monoclinic TiSi<sub>7</sub>C<sub>8</sub> (space group Cm), P<sub>C</sub> (site 6 of 8), 1 out of 16 by MVS → net spin moment of the cell 0.928 μB, largest spin moment on one atom 0.386 μB
tetragonal RbLiCl<sub>2</sub> (space group P4/nmm), Va<sub>Rb</sub><sup>×</sup>, 32-atom host supercell by r²SCAN+rVV10 (remark: doubtful: the moment doesn't fit the electron count, so bands are partly filled on this k-mesh) → net spin moment of the cell 0.557 μB, largest spin moment on one atom 0.047 μB
clinoenstatite-type magnesium metagermanate, Cu<sub>Mg</sub> (site 1 of 2), 1 out of 8 by DFT (r2SCAN) → net spin moment of the cell 1 μB, largest spin moment on one atom 0.725 μB
tetragonal Rb<sub>5</sub>RhSeO<sub>2</sub> (space group P4/mmm), Va<sub>Rb</sub><sup>×</sup> (13-fold site), 36-atom host supercell by TASK → net spin moment of the cell 7.001 μB, largest spin moment on one atom 1.346 μB
In2MnZnF6 (space group Fm-3m), Cd substituting for Zn, 1 in 4 by r²SCAN+rVV10 → net spin moment of the cell 20 μB, largest spin moment on one atom 4.403 μB
HgRhF6 (space group R-3), neutral Rh interstitial, 32-atom cell by AK13 → net spin moment of the cell 0.999 μB, largest spin moment on one atom 0.245 μB
tetragonal GaB<sub>4</sub>P<sub>4</sub>Sb (space group I-4), Va<sub>P</sub><sup>×</sup>, 30-atom host supercell by DFT (PBEsol) (remark: doubtful: the moment doesn't fit the electron count, so bands are partly filled on this k-mesh) → net spin moment of the cell 0.556 μB, largest spin moment on one atom 0.149 μB
triclinic Na<sub>2</sub>MgH<sub>4</sub>Se<sub>2</sub>O<sub>10</sub> (space group P-1), Pb<sub>Na</sub>, 1 out of 4 by SCAN+rVV10 → net spin moment of the cell 1 μB, largest spin moment on one atom 0.390 μB
orthorhombic Rb<sub>2</sub>SnAs<sub>2</sub> (space group Ibam), Ga<sub>Sn</sub>, dopant: Ga, 10% by r²SCAN+D3(BJ) (remark: doubtful: the moment doesn't fit the electron count, so bands are partly filled on this k-mesh) → net spin moment of the cell 0.864 μB, largest spin moment on one atom 0.095 μB
YI3, neutral Y vacancy in a sheet, 32-atom cell by HISS (remark: doubtful) → net spin moment of the cell 1 μB
trigonal Bi<sub>2</sub>InSb<sub>3</sub>Te<sub>9</sub> (space group P3m1), F<sub>i</sub><sup>×</sup>, 45-atom host supercell by r²SCAN+D3(BJ) (remark: doubtful: the moment doesn't fit the electron count, so bands are partly filled on this k-mesh) → net spin moment of the cell 0.555 μB, largest spin moment on one atom 0.112 μB
K2CdN12 (space group C2/m), neutral O interstitial, 45-atom cell by DFT-LDA → net spin moment of the cell 2 μB, largest spin moment on one atom 1.095 μB
orthorhombic Mg<sub>2</sub>VO<sub>3</sub> (space group Immm), Va<sub>V</sub><sup>×</sup>, 48-atom host supercell by DFT (r2SCAN) → net spin moment of the cell 1.097 μB, largest spin moment on one atom 2.294 μB
Ir2Ni8Zn (space group C2/m), Ag substituting for Ir, 1 in 6 by DFT (PBEsol) (remark: doubtful: two programs disagree under PBEsol) → net spin moment of the cell 2.098 μB
monoclinic In<sub>4</sub>TeSe<sub>2</sub>S (space group Pm), Pb<sub>In</sub> (site 4 of 8), 1 out of 16 by HSE06+D3(BJ) (remark: doubtful) → net spin moment of the cell 0.500 μB, largest spin moment on one atom 0.060 μB
cubic Fr<sub>2</sub>NaAsBr<sub>6</sub> (space group Fm-3m), Va<sub>Fr</sub><sup>×</sup>, 40-atom host supercell by LAK → net spin moment of the cell 1 μB, largest spin moment on one atom 0.032 μB
LiTaCoAl (space group F-43m), neutral Al-on-Ta antisite, 32-atom cell by mTASK → net spin moment of the cell 2 μB, largest spin moment on one atom 0.429 μB
orthorhombic calcium zirconate (space group Pnma), Cd<sub>Zr</sub>, 1 out of 8 by r²SCAN+D3(BJ) → net spin moment of the cell 2 μB, largest spin moment on one atom 0.260 μB
monoclinic LaTl<sub>2</sub>P<sub>2</sub>S<sub>7</sub> (space group C2/m), Va<sub>P</sub><sup>×</sup> (next to 4 S), 24-atom host supercell by DFT (r2SCAN) (remark: doubtful) → net spin moment of the cell 0.333 μB, largest spin moment on one atom 0.129 μB
monoclinic Sr<sub>2</sub>VN<sub>3</sub> (space group C2/c), Ti<sub>V</sub>, 1 out of 4 by r²SCAN+D3(BJ)-ATM → net spin moment of the cell 1 μB, largest spin moment on one atom 0.242 μB
tetragonal Sr<sub>3</sub>Sc<sub>2</sub>O<sub>5</sub>Te (space group P4/mmm), P<sub>O</sub> (4-fold site), dopant: P, 5% by MGGAC → net spin moment of the cell 1.006 μB, largest spin moment on one atom 0.226 μB
monoclinic Mg<sub>2</sub>GeSiO<sub>6</sub> (space group P2<sub>1</sub>/c), Va<sub>Ge</sub><sup>×</sup>, 40-atom host supercell by DFT (PBEsol) → net spin moment of the cell 4 μB, largest spin moment on one atom 0.408 μB
La2HfO5 (space group C2/c), Cl substituting for O (site 1 of 3), 10% Cl by TM → net spin moment of the cell 1 μB, largest spin moment on one atom 0.159 μB
tetragonal ZnSnSb<sub>2</sub> (zinc tin antimonide) (space group I-42d), Mn<sub>Sn</sub>, dopant: Mn, 25% by optB86b-vdW+U (remark: doubtful: the moment doesn't fit the electron count, so bands are partly filled on this k-mesh) → net spin moment of the cell 3.833 μB, largest spin moment on one atom 4.355 μB
orthorhombic TaVO<sub>5</sub> (space group Pnma), Ag<sub>V</sub>, 1 out of 4 by r²SCAN+rVV10 → net spin moment of the cell 2 μB, largest spin moment on one atom 0.430 μB
powellite (calcium molybdate), Ta<sub>Mo</sub>, 1 out of 8 by DFT (r2SCAN) → net spin moment of the cell 1 μB, largest spin moment on one atom 0.142 μB
rhombohedral LiTlPb<sub>2</sub>O<sub>6</sub> (space group R3), In<sub>Pb</sub> (site 2 of 2), 1 out of 8 by DFT-LDA → net spin moment of the cell 1 μB, largest spin moment on one atom 0.112 μB
orthorhombic MgCu<sub>2</sub>O<sub>4</sub> (space group Imma), N<sub>O</sub> (next to 2 Cu and 2 Mg), dopant: N, 6.25% by DFT-LDA (remark: doubtful) → net spin moment of the cell 0.002 μB
tetragonal Ca<sub>4</sub>Sb<sub>2</sub>S (space group I-42d), Va<sub>Ca</sub><sup>×</sup>, 28-atom host supercell by DD-RSH-CAM (remark: doubtful) → net spin moment of the cell 0.000 μB
W<sub>4</sub>MoS<sub>6</sub>Te<sub>4</sub>, Cl<sub>S</sub> (site 2 of 6) in a sheet, 1 out of 18 by DFT (PBEsol) (remark: doubtful) → net spin moment of the cell 1 μB, largest spin moment on one atom 0.187 μB
monoclinic ScAlTa<sub>2</sub>O<sub>8</sub> (space group P2/m), Va<sub>O</sub><sup>×</sup> (next to 2 Sc and 1 Ta), 24-atom host supercell by DFT (PBEsol) (remark: doubtful) → net spin moment of the cell 0.386 μB, largest spin moment on one atom 0.043 μB
cotunnite-type calcium fluoride, Ce<sub>Ca</sub>, 1 out of 8 by DFT (r2SCAN) → net spin moment of the cell 2 μB, largest spin moment on one atom 1.585 μB